Calculated properties

Within PBE0-D3(BJ)//ωB97X-D3(BJ), the gas-phase dissociative electron attachment e⁻ + SnMe(NMe2) → Sn(NMe2)⁻ + CH3 (remark: not checked against measurements) is found to have a 0 K thermochemical threshold energy of 1.68 eV.
Within DFT (r2SCAN), the S-N pair (S_O–N_O) in alpha-quartz SiO2 (P3221) (charge 0, C1 symmetry, atom: the defect's N, with 2 Si as neighbours) is found to have a Si-N-Si angle of 135 degrees.
The etch step Cl2(g) → Cl (on a further Si) + Cl (on a further Si), with the surface's Si-Si parted (the first reaction of Cl2 near the Si-Si back bond of (*Si)SiF3; once the site has reacted with 2 F2) on fluorine-passivated Si(100)-2×1 surface with one fluorine atom on each dimer atom (1.18 nm² cell) was studied in rev-vdW-DF2//r²SCAN+rVV10 (remark: r2SCAN+rVV10 missed its lab check on barriers; a lower path may exist; another bond may react more easily), where its Ea (from the adsorbed state) equals 0.40 eV, its ΔETS vs. isolated reactants equals 0.18 eV, its reverse barrier equals 3.59 eV and its largest energy rise from any state to a later one on the reaction profile (overall barrier) equals 0.40 eV.
Within LAK ΔSCF on r²SCAN geometries, an O atom (of a hydroxyl; neighbours In at 2.12 Å (which has 6 O), Zn at 2.15 Å (5 O), In at 2.34 Å (6 O); H at 1.005 Å; 1.0 Å from the defect) at interstitial H (charge +1; as a hydroxyl; nearest metals In at 2.5 Å, In at 2.7 Å, In at 2.8 Å, Zn at 2.8 Å and In at 2.9 Å) in a-In–Ga–Zn–O with cation ratio In:Ga:Zn = 2:1:2 (remark: a learned potential made the glass; includes a lasting rearrangement of the glass; without the cell's charged background, about 0.2 eV higher per unit of positive charge) is found to have a ΔBE(O 1s) relative to the O mean in the defect-free film of 1.08 eV.
Within r²SCAN+rVV10//rev-vdW-DF2, HCHO* decomposition to CH2* + O* over Ru(0001) in the presence of coadsorbed ethylcyclopentadienyl (EtCp) at 1.9 nm⁻² (1.59 nm² cell) (remark: the same calculation in rev-vdW-DF2 missed its lab check on clean surfaces' barriers) is found to have an activation energy from the adsorbed reactant of 0.93 eV and an Ea of the reverse step, with the products adsorbed apart as the reference of 2.15 eV.
An O atom (bonded to 1 In, 2 Ga and 1 Zn at 1.85 to 2.24 Å) (the higher in coupling of 2 such) in a-In–Ga–Zn–O with cation ratio In:Ga:Zn = 1:2:1 (defect-free, quenched sample 1) was studied in DFT (r2SCAN) (remark: such values missed their lab check; a learned potential made the glass; the sign means little, as η is near 1), where its ¹⁷O quadrupolar coupling constant C_Q equals 2.85 MHz and its quadrupole asymmetry parameter η equals 0.97.
An O atom (bonded to 1 In and 2 Ga; 3.13 Å from the defect) at an O vacancy (charge +2; the missing O was bonded to 1 Ga and 2 Zn; nearest metals Zn at 2.3 Å, Ga at 2.3 Å, Ga at 3.0 Å, Zn at 3.2 Å and Ga at 3.8 Å) in reduced-density amorphous InGaZnO4 (ρ = 5.53 g cm⁻³) was studied in DFT (r2SCAN) (remark: such values missed their lab check; a learned potential made the glass; includes a lasting rearrangement of the glass), where its ¹⁷O quadrupolar coupling constant C_Q equals 5.01 MHz and its quadrupole asymmetry parameter η equals 0.61.
Within rev-vdW-DF2//r²SCAN+rVV10, the reaction Ru(tmm)(CO)3 → C7H5O3Ru* + H* (by C-H scission; Ru(tmm)(CO)3 = tricarbonyl(trimethylenemethane)ruthenium) at a full inhibitor layer of pyridine (bound by pyridine → C5H4N* + ½ H2; 4.6 per nm²) on Mo(110) (clean surface) (1.54 nm² cell) (remark: not checked against measurements) is found to have a saddle-point energy relative to the isolated reactants of 2.13 eV, an activation barrier relative to the adsorbed state of 2.54 eV, a TS energy on the inhibited surface relative to that on the uninhibited surface, each at its best site of 6.73 eV and a reaction energy before product desorption, relative to the separated reactants of 1.00 eV.
Within optB88-vdW//rev-vdW-DF2, an adlayer of Me-amd on Si-terminated MnP-type RhSi(011) (axes b < a < c) (1.58 nm² cell, Me-amd: N,N'-dimethylacetamidinate) (remark: not checked against measurements) is found to have a ΔEf per adsorbate at θ = 4.4 nm⁻² (ref. CH4(g), NH3(g), H2(g)) of 3.39 eV.
Within DFT (r2SCAN), V_O with 2 added F near the a-SiO2/a-InGaZnO4 interface (2.2 Å into the amorphous InGaZnO4 from interface 2) (remark: one site in one model; the defect moves or rebonds away from this site; an unsure charge correction; a lower structure may be missing; not checked against measurements) is found to have an E_bind (>0 if bound) with respect to 2 separate F_i at 5.1 Å inside a-InGaZnO4, EF at the a-InGaZnO4 valence-band maximum of 0.28 eV, an energy gained by binding 2 separate interstitial F atoms from 5.1 Å into a-InGaZnO4 (positive if bound), EF at the middle of the a-InGaZnO4 band gap of 2.34 eV and a F binding energy, positive when bound, referenced to 2 separate F_i 5.1 Å into a-InGaZnO4, EF at the CBM of a-InGaZnO4 of 2.34 eV.
Rh thermal ALD process RhF6/HI/H2 on Rh(111) (doses: 10 Pa for 2 s then 100 Pa for 10 s then 100 Pa for 10 s, with 5 s purges) was studied in a mean-field microkinetic model on RPBE//rev-vdW-DF2 (worse than guessing on published processes) (remark: this model missed its lab check; saturation is unsure, as dense layers rebuild the surface; near this end, etching may be this functional's error), where its T_max of the ALD window (temperature scan from 50 to 400 °C) equals 325 °C.
Within ωB97M-V/SMD//B3LYP-D4, the aqueous cleavage of the Si-N bond of Si(NH2)3-NHSiH3 (a cluster model of silicon nitride) by HF with acetic acid (3 further explicit waters, etchant at 1 mol/L, its parts already together, an alternative to the lowest path found, associative path) (remark: this method missed its lab check; ωB97M-V's Si-N barriers are far below those from measured etch rates) is found to have a Gibbs free energy barrier at 25 °C (largest rise from the reactants or any preceding minimum) of 52.8 kJ mol⁻¹.